Simulation summary

- ScSeCl (space group Pmmn): r2SCAN+D3(BJ) formation energy -2.20 eV per atom
- Ag5SbS4 (space group C2/m): MACE-MPA-0 (machine-learned potential) formation energy -0.02 eV per atom
- Sr2CaZr3O9 (space group Pm): PBEsol formation energy -3.37 eV per atom
- MoPt2S4Te2 (space group C2/m): PBEsol (remark: doubtful: it relaxed to a cell whose proportions differ from the given one's by over 8%) formation energy -0.28 eV per atom
- Rb2Ga2As2O (space group C2/m): PBEsol+D3(BJ) formation energy -0.87 eV per atom
- Ti6Cd2C (space group Fm-3m): PBEsol formation energy -0.24 eV per atom
- TiSiC2 (space group R3m): rev-vdW-DF2 formation energy 0.35 eV per atom
- Zr2ZnAl (space group Pmmm): GAM formation energy -0.31 eV per atom